{"compound": "O vacancy with added 2 H near the interface of SiO2 on relaxed Si0.5Ge0.5(001)", "system": "0.0 angstroms inside the SiO2 (amorphous) from interface 1", "method": "TASK", "remark": "one site in one model; shallow levels aren't counted", "equilibrium defect charge state across the full band gap of Si0.5Ge0.5 [e]": 0.00}